Simulation summary

compound; symmetry; system; functional; remark; result
Cu3AsS2Se2; Fmm2; Sn_As center, sublattice concentration 1/4; SG4; doubtful: it includes the strain energy of another functional's geometry; ΔE_sub -1.1 eV
ordered Mg0.2Zn0.2Cd0.6S0.2Te0.8; Cc; -; r2SCAN; -; "orientationally averaged effective hole mass (harmonic average) 0.471 mₑ; mixing enthalpy with respect to Imm2 Mg2Cd3STe4 and Imm2 Zn2Cd3STe4 1.336 meV atom⁻¹"
Cs2NiH4; I4/mmm; (100) surface, 6.1 Å thin film; r2SCAN; -; ionization potential 2.8 eV
La2Pd6Zn; P-3m1; (10-10) surface, 9.9 Å film; r2SCAN+SOC; doubtful; work function Φ 3.2 eV
ordered Ba0.5Ca0.5; R-3m; Y_Ca center, sublattice concentration 1/16; HSE06; -; ΔE_sub 0.8 eV
ordered W0.75Mo0.25C; Imm2; (100) surface, 4.3 Å thin film; PET-OMat-S (machine-learned potential); -; surface energy 3.6 J m⁻²
YRuZn2; I4/mmm; -; PBEsol; without LO-TO splitting; highest-frequency Γ mode without LO–TO splitting 241 cm^-1
Ca2CdBi2; Cmc2_1; (010) surface, 17.5 Å thin film; PBEsol; doubtful: the gap is so narrow that the bands may be crossed or inverted; calculated VBM–CBM gap 0.1 eV
VPd2Au2; I4/mmm; neutral Pd vacancy, 25-atom cell; r2SCAN+D3(BJ); -; electronic DOS in a window of about ±0.4 eV centered on the Fermi energy 0.730 states/eV per atom
NaFeF3; Pnma; (100) surface, 8.5 Å thin film; HSE06; -; electron affinity (EA) 2.1 eV
AgZnInSe3; Cm; (010) surface, 8.3 Å film; r2SCAN; -; calculated VBM–CBM gap 1.6 eV
Pb7S3Se4; Cm; P_S center (site 2 of 3), sublattice concentration 1/9; vdW-DF2; -; "calculated largest spacing between adjacent energy levels near the Fermi level 0.344 eV; calculated energy gap between occupied and unoccupied states 0.000 eV"
ordered Ta0.25Nb0.75NiPt; Pmm2; -; SevenNet-l3i5 (machine-learned potential); -; E_form -0.5 eV/atom
Co2PdNi4; R3m; (11-20) surface, 3.8 Å film; SevenNet-l3i5 (machine-learned potential); -; surface energy 2.1 J m⁻²
ordered Ag2CdSi0.5Ge0.5S4; Pm; -; PET-OMAD-S+D3(BJ) (machine-learned potential); -; bulk modulus B 67 GPa
Bi2SSeI2; Pm; 2D form, 1L; HSEsol; doubtful; ionization potential 6.6 eV
A15 Fe; Pm-3n; (001) surface, 7.2 Å film; HSE06; -; "electronic DOS in a window of about ±0.2 eV centered on the Fermi energy 0.317 states/eV per atom; near-E_F spin polarization -29.66 %; highest spin magnetic moment among all atomic sites 3.169 μB"
InGa2AlSe6; C2/c; (110) surface, 8.4 Å film; rSCAN; doubtful: it includes the strain energy of another functional's geometry; surface energy 0.3 J m⁻²
LaZnAl; Imm2; (100) surface, 4.6 Å thin film; HSEsol+SOC; -; work function Φ 3.6 eV
Cu3Ga3Se2Te4; C2; Ni_Cu center (site 1 of 3), sublattice concentration 1/6; PBEsol; doubtful: the moment doesn't fit the electron count, so bands are partly filled on this k-mesh; "net magnetic moment of the simulation cell (spin only) 0.727 μB; highest spin magnetic moment among all atomic sites 0.443 μB"
Ba2CaAu3Sn4; P-4m2; neutral O_i center, 30-site supercell, all Δμ = 0 relative to the elemental phases; MACE-MPA-0 (machine-learned potential); -; formation energy -3.3 eV
Sr5Ga9; R-3m; -; r2SCAN; -; "unit-cell parameter a 5.781 Å; c 34.60 Å"
Y5SnS4; I4/m; (110) surface, 12.5 Å film; WC; -; work function Φ 2.3 eV
K2CdPbO4; P2/m; neutral Xe_i center, 32-atom supercell; r2SCAN; -; largest displacement of a host atom 2.886 Å
Hf5In3; P4/mmm; (110) surface, 10.9 Å thin film; r2SCAN+D3(BJ); doubtful: it includes the strain energy of another functional's geometry; surface energy 1.9 J m⁻²
Au5Ag4Zn4; I4/m; -; HSE06; doubtful: it includes the strain energy of another functional's geometry; E_form -0.1 eV/atom
chalcopyrite AgAlS2; -; Mo_Al center, sublattice concentration 1/10; r2SCAN; -; "net magnetic moment of the simulation cell (spin only) 1 μB; highest spin magnetic moment among all atomic sites 0.643 μB"
Sr3ZnTaNbO9; P3m1; -; LDA; doubtful: it includes the strain energy of another functional's geometry; mixing enthalpy with respect to P-3m1 Sr3ZnTa2O9 and P-3m1 Sr3ZnNb2O9 -0.323 meV atom⁻¹
Co2Pt2NiAl; -; (010)-oriented film, approximately 7 Å thick, indexed in the ordered unit cell, with Ru on the outermost Al sites; HISS; -; "electronic DOS in a window of about ±0.2 eV centered on the Fermi energy 0.262 states/eV per atom; near-E_F spin polarization -18.39 %; highest spin magnetic moment among all atomic sites 2.345 μB"
La2Cu3Si; P6_3/mmc; -; vdW-DF3-opt1; -; calculated VBM–CBM gap 0.0 eV
Ti2Co3Sn2; R3m; Cu_Co center (site 3 of 3), sublattice concentration 1/12; PBEsol; -; ΔE_sub 0.5 eV
Heusler NbCo2Al; Fm-3m; neutral Co_Nb center, 32-atom supercell; r2SCAN; -; "electronic DOS in a window of about ±0.4 eV centered on the Fermi energy 0.322 states/eV per atom; net magnetic moment of the simulation cell (spin only) 19.96 μB; highest spin magnetic moment among all atomic sites 2.281 μB"